formula; space group; theory; result
Rb4PbO4; P-1; r2SCAN; "ρ_calc 4.83 g/cm3; formation energy ΔE_cp relative to the most competing phases -78 meV/atom; E_coh per atom 3.27 eV atom⁻¹"
MoNb2K2O6; Amm2; r2SCAN; E_f -2.43 eV atom⁻¹
bismuth sulfate; C2/c; derived from HSE06, and from the study of self-trapping (r2SCAN, with the carrier's self-interaction removed), with any spin-orbit correction; calculated bandgap with any SOC correction, minus the depth of the hole polaron level 1.62 eV
sinhalite (MgAlO4B); -; r2SCAN; "shear modulus G 92 GPa; Young's modulus E 235 GPa"